Computed values

A (11-20) slab of SrAlGe (about 11 Å thick (on the ordered crystal's own axes)) was studied in PBEsol+D3(BJ), where its electronic density of states near the Fermi level (within about 0.2 eV) equals 0.451 states/eV per atom. Within RPBE, the (11-20) surface of MoP [P-6m2] (11.4 Å film) is found to have an electronic density of states near the Fermi level (within about 0.2 eV) of 0.701 states/eV per atom. The (10-10) surface of Hf3CN2 [P6_322] (4.7 Å film) was studied in r2SCAN, where its electronic density of states near the Fermi level (within about 0.2 eV) equals 0.633 states/eV per atom. The (100) surface of Ti2PtNiSi2 [Pmn2_1] (5.6 Å film) was studied in PBEsol, where its electronic density of states near the Fermi level (within about 0.2 eV) equals 0.997 states/eV per atom.